MoW2NbSe8 in #25, +3% axial strain in the [001] direction
functional: PBE+D3(BJ)
atomic volume: 20.5 A^3/atom

15R-ZnS, initial symmetry R3m, configuration 2
functional: Stillinger-Weber (force field)
total energy with respect to the R3m structure (form 1): 0.00 meV atom⁻¹

TiZrO4 in #113
functional: DFT-PBE
remark: doubtful
lowest optical-branch frequency at the BZ center (negative for an imaginary mode): -69.03 cm^-1

CoPdOSe in #160, +1.5% axial strain in the [0001] direction
functional: DFT-PBEsol
unit cell dimension a: 3.080 Å
c lattice constant: 20.07 Å
ρ_calc: 7.868 g/cm^3
nearest-neighbor distance averaged over all atoms: 2.062 Å
shortest bond length from Co to its first coordination sphere: 2.014 Å
maximum first-shell Co–neighbour separation r_max: 2.248 Å

NbTaO4 in #14, (010) biaxial strain, ε = -1%
functional: DFT-PBE
atomic volume: 11.9 A^3/atom

NbW2TiSi4 in #25
functional: PET-OMat-S (machine-learned potential)
lowest optical-branch frequency at the BZ center (negative for an imaginary mode): 76.81 cm^-1

GeTi3O8 in #149, -4.5% axial strain in the [0001] direction
functional: DFT-HSE06
calculated E_g (direct): 5.262 eV

InGaAsBi in #25, using the InGaAsSb cell parameters
functional: DFT-PBE
nearest-neighbor distance averaged over all atoms: 2.613 Å
average distance from the Bi site to its 4 nearest neighbors: 2.779 Å

Co6MgSi6 in #191
functional: DFT-PBEsol
ΔE_f: -0.56 eV/atom

thortveitite-type Y2Si2O7
functional: r2SCAN+D3(BJ)
lowest optical-branch frequency at the BZ center (negative for an imaginary mode): 110.3 cm^-1

Sn5In2 in #12, -1% axial strain in the [100] direction
functional: DFT-PBE
maximum first-shell In–neighbour separation r_max: 3.879 Å

scheelite-type ZrSiO4
functional: PBE0@PBE
calculated E_gap: 7.05 eV
observed: ZrSiO4 (phase not stated): band gap 6.5 eV